DFT results

| formula | space group | system | method | remark | κ_L (⊥ c, 300 K) [W/m-K] | phonon thermal conductivity parallel to the c-axis at room temperature [W/m-K] |
|---|---|---|---|---|---|---|
| 4H-SiC | P63mc | Au on Si's site, 4H polytype, hexagonal (h) Si site, charge -1, 2 unpaired electrons, no free-carrier scattering, 1e20 defects/cm³ | PBEsol (partly with r2SCAN force constants) + T-matrix and Boltzmann transport | the same calculation in r2SCAN missed its lab check on dopants that give free carriers; the defect's scattering is probably a little low; leaves out scattering by the defect's spin or reorientation; from a small supercell, whose images affect the defect strongly; rough, as its distortion may be an artifact of one k-point; the force constants are rough; sensitive to a small gap between the defect's levels | 97.8 | 90.8 |